We ran PBEsol (partly with r²SCAN force constants) + T-matrix and Boltzmann transport on an arsenic substitutional on gallium in Ga1 In1 O4 Zn1 [R3m, #160] (ordered model, neutral, 1e20 defects/cm³) (remark: the same calculation in r2SCAN missed its lab check; the real, disordered material conducts heat much less well) and found that its mean phonon relaxation rate due to defect scattering at 0.5 THz is 0.078 ns⁻¹, its mean phonon relaxation rate due to defect scattering at 1 THz is 1.6 ns⁻¹ and its mean phonon relaxation rate due to defect scattering at 1.5 THz is 16 ns⁻¹.